* a 4-atom Fe cluster on α-cristobalite SiO2(101) with 2.4 OSiMe3 and 2.4 OH per nm², lowest form found, unreacted with the surface: r2SCAN+rVV10 (remark: this method missed its lab check; may include a change of the surface itself; an atom lies within the surface; rests on an intact structure that is metastable against reacting with the surface) binding energy per atom relative to isolated adatoms (positive = bound) 1.56 eV, energy required to detach a single atom from the cluster onto the bare surface as an isolated adatom 2.80 eV, per-atom energy with the bulk metal as zero 2.58 eV, binding energy per atom relative to free atoms (positive = bound) 2.30 eV, energy required to break up into separate 2- and 2-atom clusters on the surface 3.52 eV
* a 5-atom Sn cluster on monolayer MoTe2, lowest form found, unreacted with the surface: DFT (PBEsol) (remark: the same calculation in r2SCAN+rVV10 missed its lab check) binding energy per atom relative to isolated adatoms (positive = bound) 1.56 eV, energy required to detach a single atom from the cluster onto the bare surface as an isolated adatom 2.07 eV, energy required to break up into separate 3- and 2-atom clusters on the surface 2.25 eV